With r2SCAN on HSE06 geometries, we obtain for Pb on the Hf site (PbHf) in m-HfO2 (charge -1, spin 1/2, about C1 symmetry, nucleus: O with 3 Hf at 2.12 to 2.21 Å and 1 Pb at 2.40 Å, 2.4 Å from the atom with the most spin) (remark: this charge is never the stable one; in a test radical the isotropic part was over 25% off the all-electron value) an isotropic ¹⁷O HFCC of -33.0 MHz and an anisotropic ¹⁷O hyperfine coupling constant b (A∥ = a + 2b) of -10.1 MHz.